Calculated properties

r2SCAN run on TiVGeC in P-3m1 finished: centre of the filled V d states = -2.66 eV
r2SCAN run on V6GeP in Pm-3 finished: centre of the filled V d states = -1.52 eV